At the DFT (r2SCAN) level, Ge1 Na2 O4 Sr1 [Cmc2$_1$] shows an average volume per atom of 13.7 Å3/atom.